Simulation summary

[BEEF-vdW] BaIr2Sn2 (space group #139) (remark: doubtful: it includes the strain energy of another functional's geometry): formation energy = -0.37 eV per atom